{"compound": "Hf4Sn2SiGeO16", "space_group": "P-4m2", "method": "mBJ", "average electron effective mass [m₀]": 0.60}
{"compound": "Bi2Sb2S3Se3", "space_group": "Cm", "method": "r2SCAN", "average electron effective mass [m₀]": 0.21}